{"formula": "BaPd2In", "sg": "Pmmn", "xc": "r2SCAN", "net magnetic moment [μB/atom]": 0.00}
{"formula": "V5Pt", "sg": "C2/m", "xc": "r2SCAN", "bulk modulus [GPa]": 222}